First-principles data

Rh2FeZr3 [P4/mmm] / DFT (r2SCAN) / stiffness matrix element C11 211 GPa / stiffness matrix element C12 139 GPa / stiffness matrix element C13 112 GPa / stiffness matrix element C33 229 GPa / stiffness matrix element C44 40.1 GPa / stiffness matrix element C66 46.6 GPa
In2CuLa8 [C2/m] / DFT (r2SCAN) / stiffness matrix element C44 19.0 GPa / stiffness matrix element C55 11.8 GPa / stiffness matrix element C66 17.0 GPa / stiffness matrix element C15 -1.2 GPa / stiffness matrix element C25 5.8 GPa / stiffness matrix element C35 -6.8 GPa
BaMn2P4O14 [P-1] / r²SCAN+U / stiffness matrix element C24 3.6 GPa / stiffness matrix element C25 1.5 GPa / stiffness matrix element C26 -21.4 GPa / stiffness matrix element C34 3.6 GPa / stiffness matrix element C35 1.4 GPa / stiffness matrix element C36 -8.2 GPa
Sn4Pt3Rh [P2/m] / DFT (r2SCAN) / stiffness matrix element C46 1.4 GPa